First-principles data

hexagonal K2Si2O5 in P6_3, no. 173 by r2SCAN+rVV10 → decomposition energy (negative if stable) 22 meV atom⁻¹
RbPN2 in Cmce by r2SCAN → decomposition energy (negative if stable) -42 meV atom⁻¹
tetragonal LaTh2 in I4/mmm, no. 139 by r2SCAN → decomposition energy (negative if stable) 40 meV atom⁻¹, electronic DOS g(EF) 1.51 per eV per atom
ScNiSi3 in Cmmm by r2SCAN+rVV10 → decomposition energy (negative if stable) -26 meV atom⁻¹, electronic DOS g(EF) 0.24 per eV per atom